| Crystal | Symmetry | System | Theory | Remark | Result | measured |
|---|---|---|---|---|---|---|
| ScRuCoIn | F-43m | - | PET-OMat-S (machine-learned potential) | - | atomic volume 16.0 Å3/atom | - |
| CSi | Pnnm | under an applied pressure of 9 GPa | GGA-PBEsol | doubtful: the gap is so narrow that the bands may be crossed or inverted | computed smallest direct gap 1.696 eV | CSi (3C, F-43m) at ambient pressure: smallest direct gap 6.0 eV (298 K) |